| Formula | Symmetry | Functional | a-axis length [angstrom] | Unit cell dimension c [angstrom] | Volumetric mass density [g/cm^3] | avg. NN distance rNN [angstrom] |
|---|---|---|---|---|---|---|
| NaLiSn2Br6 | R3 | DFT (r2SCAN) | 7.493 | 20.03 | 3.820 | 2.758 |
| Ag2InGaO4 | P-3m1 | DFT (r2SCAN) | 3.128 | 12.58 | 7.230 | 2.078 |